Calculated properties

[r2SCAN+rVV10 with HSE06 band edges] CuAu (101)–rock salt-type KBr (110) interface: barrier height ΦBn = 2.52 eV
[r2SCAN+rVV10 with HSE06 band edges] MnBi (10-10) (P63/mmc)/TiPtSn (110) (F-43m) Schottky contact (remark: this method failed a lab check: a barrier's change between two metals on one substrate): barrier height ΦBn = 0.78 eV, barrier height ΦBp = 0.43 eV
[r2SCAN with HSE06 band edges] Ta/F-terminated diamond (100) stack (remark: this method failed its lab check): barrier height ΦBn = 1.21 eV, barrier height ΦBp = 4.09 eV
[r2SCAN with HSE06 band edges] ZrRh3/AlGaN2 (000-1) stack (remark: this method failed its lab check): barrier height ΦBn = 1.94 eV, barrier height ΦBp = 2.24 eV
[r2SCAN+rVV10 with HSE06 band edges] single-layer SnS/Ti (10-11) interface (remark: the sheet didn't stay whole; this method failed a lab check: a barrier's change between two contacts, against spectra): barrier height ΦBn = 0.841 eV, barrier height ΦBp = 1.297 eV
[r2SCAN with HSE06 band edges] Mo/Ge (110) stack: barrier height ΦBn = 0.49 eV, barrier height ΦBp = 0.16 eV
[r2SCAN+rVV10 with HSE06 band edges] LaS (100) (Fm-3m)/SrN6 (011) (Fddd) Schottky contact (remark: this method failed a lab check: a barrier's change between two metals on one substrate): barrier height ΦBn = 0.34 eV, barrier height ΦBp = 4.57 eV
[r2SCAN with HSE06 band edges] Tb/InGaP2 (110) stack (remark: this method failed a lab check: a barrier's change between two contacts on one III–V crystal; this method failed a lab check: a barrier's change between two nitrides or other such compounds on Si or Ge; 4f levels left out): barrier height ΦBn = 0.72 eV, barrier height ΦBp = 1.01 eV
[r2SCAN+rVV10 with HSE06 band edges] Pm-3m VRh3(111) on P-3m1 HfS2(0001) (remark: this method failed a lab check: a barrier's change between two metals on one substrate): barrier height ΦBn = 0.27 eV, barrier height ΦBp = 1.57 eV
[r2SCAN with HSE06 band edges] Ti3Ga/H-terminated diamond (111) stack (remark: this method failed its lab check): barrier height ΦBn = 4.57 eV, barrier height ΦBp = 0.73 eV
[r2SCAN+rVV10 with HSE06 band edges] Pt3Sn(111) on Si2N2O(010) (sinoite structure): barrier height ΦBn = 4.74 eV
[r2SCAN+rVV10 with HSE06 band edges] Pnma TiSi(001) on P21/c LaTaO4(011) (remark: this method failed a lab check: a barrier's change between two metals on one substrate): barrier height ΦBn = 0.95 eV, barrier height ΦBp = 4.05 eV